Compound, Space group, System, Method, Remark, Result, experiment
Y3Si, Pnma, -, DFT (r2SCAN), -, percentage change in lattice constant a for a volume change of 1% 0.21; relative change in lattice constant b (%) for a volume expansion of 1% 0.38; percent change in lattice parameter c per 1% change in volume 0.41, -
CoO, R3̄m, at 300 K, r2SCAN+U, -, frequency below which phonons contribute 50% of κL 113 cm-1; frequency below which phonons contribute 90% of κL 265 cm-1, -
BaLaCuSe₂S, Cmcm, p-type carriers, r2SCAN + spin-orbit coupling, -, max. power factor/τ (T = 300 K) 7.8 ×10¹⁰ W/(m K² s); max. power factor/τ (T = 600 K) 22 ×10¹⁰ W/(m K² s); max. power factor/τ (T = 900 K) 32 ×10¹⁰ W/(m K² s), -
Yb₂IrGe₂, C2/m, -, DFT (r2SCAN), -, net magnetic moment μ 0.14 μB/atom, -
ThRhSi₃, I4mm, -, PBEsol + spin-orbit coupling, -, electron–phonon mass-enhancement parameter λ 0.37; percentage of the electron-phonon coupling constant λ from the three lowest branches 24 %; superconducting Tc 0.17 K; anisotropic Tc 0.18 K; superconducting transition temperature from the McMillan formula 0.21 K; Allen–Dynes Tc 0.21 K, superconducting temperature 1.76 K (tI10)
KCrF₆, R3̄, -, r2SCAN+U, has imaginary modes, wavenumber of the most imaginary phonon mode -161 cm-1; largest phonon frequency in the Brillouin zone 751 cm-1; highest zone-centre LO frequency 746 cm-1, -
Rb6HgSe4, P63mc, -, DFT (r2SCAN), signs depend on the cell's orientation, second-harmonic generation coefficient d33 5.30 pm/V; second-harmonic generation coefficient d31 -0.93 pm/V, -
TiMnRhGe, F-43m, at 300 K, DFT (r2SCAN), -, lattice component of thermal conductivity (κl) 18 W/(m K); isotopically pure lattice thermal conductivity 19 W/(m K); phonon thermal conductivity κph in grains of size 100 nm 12 W/(m K); lattice thermal diffusivity αL 6.1 mm²/s; ρc_v 2.87 MJ/(m³ K); heat-capacity-weighted anharmonic linewidth-to-frequency ratio in percent 0.34, -
Ba4SrTe5, R-3m, -, HSE06 + spin-orbit coupling, -, intrinsic Seebeck coefficient at 900 K -343 μV K⁻¹, -
Ca₃P₂, Ia3̄, at 600 K, r2SCAN+rVV10, -, median mean free path (MFP) of heat-conducting phonons 25 nm; median velocity of the phonons responsible for heat conduction 2.7 km s⁻¹; median τph (heat carriers) 9.1 ps, -
hexagonal WC, P-6m2, -, HSE06 + spin-orbit coupling, -, undoped conductivity σ along lattice vector a divided by scattering time τ at 300 K 110 ×10¹⁸ per Ω m s; undoped conductivity σ along lattice vector a divided by scattering time τ at 600 K 110 ×10¹⁸ per Ω m s; undoped conductivity σ along lattice vector a divided by scattering time τ at 900 K 120 ×10¹⁸ per Ω m s; intrinsic electrical conductivity in the c direction divided by the relaxation time at 300 K 150 ×10¹⁸ per Ω m s; intrinsic electrical conductivity in the c direction divided by the relaxation time at 600 K 150 ×10¹⁸ per Ω m s; intrinsic electrical conductivity in the c direction divided by the relaxation time at 900 K 150 ×10¹⁸ per Ω m s, -
LiPrO₂, P2₁/c, -, DFT (r2SCAN), -, "single-axis rms displacement u_rms (Li, 298 K) 0.119 Å; single-axis rms displacement u_rms (Pr, 298 K) 0.065 Å; single-axis rms displacement u_rms (O, 298 K) 0.080 Å", -
Ca3In2P4, Pnnm, at 600 K, DFT (r2SCAN), -, grain-interior phonon thermal conductivity parallel to a at 100 nm grain size 0.59 W/(m K); phonon thermal conductivity in the b direction inside one 100 nm grain 0.64 W/(m K); intragrain lattice thermal conductivity along c for a grain size of 100 nm 1.1 W/(m K), -
Na₆Be₈O₁₁, P1̄, n-type carriers, HSE06 + spin-orbit coupling, -, max. power factor/τ (T = 300 K) 3.2 ×10¹⁰ W/(m K² s); max. power factor/τ (T = 600 K) 8.6 ×10¹⁰ W/(m K² s); max. power factor/τ (T = 900 K) 15 ×10¹⁰ W/(m K² s), -
low-temperature GeS₂, Fdd2, at 600 K, r2SCAN+rVV10, -, median speed of heat-carrying phonons along the highest-κ direction 1.4 km s⁻¹; median τ of heat-carrying phonons along the κ_max direction 2.7 ps, -
LiTaO3, P4mm, -, DFT (r2SCAN), -, theoretical band gap of the nonpolar reference structure 2.17 eV, -
Bi₂Ti₂O₇, C2/m, -, DFT (r2SCAN), -, electron Fröhlich parameter αe 2.68; conduction-band polaron binding energy 168 meV; electron polaron effective mass 2.1 mₑ; Frohlich coupling strength for holes 3.67; polaron binding energy for holes 232 meV; averaged LO-phonon energy ELO 60 meV, -
WGe₂, Pnma, -, DFT (r2SCAN), -, "average linear thermal expansivity at T = 300 K 7.3 ppm/K; mean CLTE, 300 K to 1000 K 7.7 ppm/K; full-QHA average linear expansion coefficient α at 300 K 7.6 ppm/K; Grüneisen parameter γ at 300 K 1.61; rate of pressure rise with temperature at constant volume at 300 K 4.0 MPa/K; zero-point lattice expansion ΔV/V 0.32 % of volume", -
monoclinic Y₂O₃, C2/m, n-type carriers, HSE06 + spin-orbit coupling, -, "Seebeck coefficient (1e+18 cm⁻³ doping, 600 K) -606 μV K⁻¹; Seebeck coefficient (1e+19 cm⁻³ doping, 600 K) -408 μV K⁻¹; Seebeck coefficient (1e+20 cm⁻³ doping, 600 K) -220 μV K⁻¹; Seebeck coefficient (1e+21 cm⁻³ doping, 600 K) -83 μV K⁻¹", -
GdTiO3, Pnma, O 1s core level, r2SCAN+U, -, BE relative to the VBM 530.38 eV, -
TlNdMo₂O₈, P4/nnc, -, DFT (r2SCAN), -, "u_rms,∥c(Tl, 298 K) 0.168 Å; 298 K rms displacement ⟨u_⊥c²⟩^(1/2) of thallium atoms 0.169 Å; u_rms,∥c(Nd, 298 K) 0.079 Å; 298 K rms displacement ⟨u_⊥c²⟩^(1/2) of neodymium atoms 0.080 Å; u_rms,∥c(Mo, 298 K) 0.077 Å; 298 K rms displacement ⟨u_⊥c²⟩^(1/2) of molybdenum atoms 0.088 Å", -
MgSeO₃·2H₂O, P2₁/c, -, DFT (r2SCAN), -, highest polar LO phonon frequency 3620 cm-1, -
Cu₂Cr₃GeS₈, R3̄m, -, DFT (r2SCAN), -, largest phonon frequency in the Brillouin zone 385 cm-1; mean phonon frequency 237 cm-1; Debye temperature from the mean phonon frequency 454 K; widest phononic band gap 13 cm-1; zero-point energy correction 44.1 meV atom⁻¹; specific isochoric heat capacity cv at T = 298 K 0.506 kJ/(kg K), -
YCrTiO₅, Pbam, at 300 K, r2SCAN+U, -, force from third-order IFCs as % of that from second-order IFCs at classical thermal displacements 14; percentage of the inverse lifetime of heat-carrying phonons due to four-phonon collisions 9; percentage of lattice thermal conductivity from wave-like tunnelling 13, -
Sr₂Sb₂O₂Se₃, C2/m, -, hybrid DFT (HSE06), -, clamped-ion dielectric permittivity ε(∞) 9.43; n 3.07; birefringence 1.493; normal-incidence reflectivity from ε∞ 0.259; high-frequency polarizability α∞ 38.0 Å³ per formula unit, -
C₄H₄CdN₁₀, Pbcn, -, r2SCAN+rVV10, -, average frequency weighted by the Cd partial VDOS 116 cm-1; average frequency weighted by the C partial VDOS 964 cm-1; average frequency weighted by the N partial VDOS 709 cm-1; average frequency weighted by the H partial VDOS 1714 cm-1, -
Al2Ge2O7, C2/c, at 300 K, DFT (r2SCAN), -, lattice component of thermal conductivity (κl) 12 W/(m K); isotopically pure lattice thermal conductivity 12 W/(m K); phonon thermal conductivity κph in grains of size 100 nm 6.4 W/(m K); lattice thermal diffusivity αL 5.0 mm²/s; ρc_v 2.42 MJ/(m³ K); heat-capacity-weighted anharmonic linewidth-to-frequency ratio in percent 1.3, -
LaAu₂O₄, C2/c, -, DFT (r2SCAN), -, "single-axis rms displacement u_rms (La, 298 K) 0.077 Å; single-axis rms displacement u_rms (Au, 298 K) 0.073 Å; single-axis rms displacement u_rms (O, 298 K) 0.090 Å", -
PbFCl-type NdSeF, -, -, DFT (r2SCAN), -, electron Fröhlich parameter αe 1.34; conduction-band polaron binding energy 47 meV; electron polaron effective mass 0.50 mₑ; Frohlich coupling strength for holes 1.69; polaron binding energy for holes 60 meV; polaron-renormalized hole effective mass 0.83 mₑ, -
KSr(CO3)F, P-6m2, holes, HSE06 + spin-orbit coupling, -, "Seebeck coefficient (1e+18 cm⁻³ doping, 900 K) 753 μV K⁻¹; Seebeck coefficient (1e+19 cm⁻³ doping, 900 K) 554 μV K⁻¹; Seebeck coefficient (1e+20 cm⁻³ doping, 900 K) 356 μV K⁻¹; Seebeck coefficient (1e+21 cm⁻³ doping, 900 K) 158 μV K⁻¹", -
CaAgTeF, P4/nmm, -, DFT (r2SCAN), -, "single-axis rms displacement u_rms (Ag, 0 K) 0.049 Å; single-axis rms displacement u_rms (Ca, 0 K) 0.054 Å; single-axis rms displacement u_rms (Te, 0 K) 0.040 Å; single-axis rms displacement u_rms (F, 0 K) 0.065 Å", -
half-Heusler HfIrSb, -, n-type carriers, r2SCAN + spin-orbit coupling, -, maximum PF/τ at 300 K with a Seebeck coefficient of at least 100 μV/K in magnitude 1.7 ×10¹⁰ W/(m K² s), -